DFT results

With HSE06, we obtain for Zn2Sn2P2BiSb (space group P1) an energy of formation of -0.11 eV per atom.